Crystal, System, Functional, Remark, Adsorption energy (negative if bound) [eV]
"HfCl4 on fluorinated m-ZrO2(-111), surface F density 18.0 × 10¹⁴ cm⁻²", "coverage 0.75 per nm², intact", HSE06-D3//r2SCAN+rVV10, "not checked against measurements; the surface is metastable, as it has a lower form; a bond of the surface opens", -1.04
PH3 adsorbed on α-cristobalite SiO2(101) with 2.4 OSiMe3 and 2.4 OH per nm², "coverage 0.61 per nm², intact", rev-vdW-DF2//r2SCAN+rVV10, not checked against measurements; one of several forms of this termination, -0.32
SiF4 on amorphous Al2O3 with 7.2 OH/nm², "coverage 0.90 per nm², intact", ωB97M-V//r2SCAN+rVV10, "not checked against measurements; one small patch, and a learned potential made the glass; the surface is metastable, as it has a lower form; a bond of the surface opens", -1.22
PH3 on amorphous HfO2 with 6.7 OH/nm², "coverage 0.84 per nm², intact", RPA+rSE@PBEsol//r2SCAN+rVV10, "not checked against measurements; one small patch, and a learned potential made the glass", -0.62